First-principles data

We ran LDA on Cu5Al3 (space group Cmmm) and found that its enthalpy of formation is -0.2 eV per atom. We ran HSE on TaPd2 (space group Immm) (-2.25% uniaxial strain along [001], other dimensions held) and found that its DOS within ~0.2 eV of E$_F$ is 0.438 states/eV per atom, its mean Fermi speed is 6.173 10⁵ m/s, its energy relative to the unstrained structure is 9.599 meV per atom and its uniaxial normal stress (compression negative) is -9.089 GPa. We ran GGA-PBEsol on trigonal Ce$_2$O$_2$Te (space group P$\bar{3}$m1) and found that its density is 7.219 g/cm³, its nearest-neighbor distance averaged over all atoms is 2.494 Å, its lattice parameter a is 3.986 Å, its c is 7.352 Å and its mean distance between the cerium site and the 4 closest atoms is 2.355 Å. We ran evGW0@r²SCAN on tetragonal LiCa$_2$PSe (space group P4/mmm) (-1.5% (001) biaxial strain) and found that its theoretical band gap E$_g$ is 2.8 eV. When rhombohedral Be$_3$MgSeTe$_3$ (space group R3m) is calculated with DD-RSH-CAM, the theoretical minimum vertical band gap is 2.868 eV. When beta-MoGe2 (space group I4/mmm) (+4.5% shear strain between [001] and [100]) is calculated with LDA+SOC, the DOS within ~0.2 eV of E$_F$ is 0.257 states/eV per atom and the mean Fermi speed is 3.920 10⁵ m/s. When rhombohedral LaAgSeTe (space group R$\bar{3}$m) is calculated with SevenNet-l3i5 (machine-learned potential) (remark: without LO-TO splitting), the highest-frequency Γ mode without LO–TO splitting is 159 cm-1. When InGa2BP4 (space group R3m) (-0.5% biaxial strain in the (0001) plane) is calculated with GW (G0W0 from HSE06), the theoretical minimum vertical band gap is 1.108 eV.